Calculated properties

[PET-OMAD-S (machine-learned potential)] HfSiGe2 [P3m1] (remark: doubtful: it relaxed to a cell whose proportions differ from the given one's by over 8%): energy of formation = 0.3 eV/atom
[LDA] Ga2SeS [P-6m2], P-6m2 order with 0% unlike pairs (remark: doubtful: it includes the strain energy of another functional's geometry): energy relative to the P-6m2 order with 33% unlike pairs = 0.138 meV/atom
[TPSS] inverse perovskite Lu3InN: density of states within about 0.2 eV of the Fermi level = 0.353 states/eV per atom
[TASK] B1 GaN, -3% biaxial strain in the (001) plane: computed band gap = 1.4 eV; vs expt.: unstrained GaN (hexagonal, P63mc): band gap 3.4 eV
[LDA+U] KLiH2Te2 [Pm]: hole mass (harmonic mean over directions) = 0.737 m_e
[PBE] AgGaOS [P3m1], at 2.5 GPa: density of states within about 0.2 eV of the Fermi level = 0.362 states/eV per atom
[LDA] L12 NbIr3, at 7.5 GPa: elastic constant C44 = 292.8 GPa, Poisson's ratio (Hill average) = 0.250, longitudinal speed of sound in a polycrystal = 6.066 km/s, transverse speed of sound in a polycrystal = 3.502 km/s, elastic Debye temperature = 477.0 K
[PBEsol] calcite-type InBO3, -4.5% biaxial strain in the (10-10) plane, other dimensions held: mean electron mass = 0.48 m_e
[PBEsol] BaCaSn2O6 [P4/mmm] (remark: doubtful): hole mass (harmonic mean over directions) = 1.849 m_e
[CHGNet 0.3.0 (machine-learned potential)] GeSi3 [P3m1], -1.2% biaxial strain in the (0001) plane: energy relative to the unstrained cell = 2.202 meV/atom, mean in-plane stress, positive in tension = -1.622 GPa
[r2SCAN] RbKMnO2 [C2/c]: net moment = 0.0 μB/atom
[PBEsol] RuRhCo2 [P2/m]: mean distance from the Ru site to its 14 nearest neighbours = 2.685 Å
[r2SCAN] B4P2AsSb [Pmm2], +1% uniaxial strain along [001]: energy relative to the unstrained cell = 1.091 meV/atom, uniaxial stress, positive in tension = 2.674 GPa
[MACE-MPA-0 (machine-learned potential)] TaWC2 [C2/m], +1.5% shear strain between [001] and [010]: energy relative to the unstrained cell = 0.947 meV/atom, shear stress = 1.873 GPa
[PET-OMat-S (machine-learned potential)] WMoSe4, 2D sheet, +1% biaxial strain in its plane: energy relative to the unstrained cell = 2.516 meV/atom, mean in-plane stress, positive in tension = 1.244 N/m
[PBE] TiSi [Cmmm] (remark: without LO-TO splitting): top optical phonon = 352 cm-1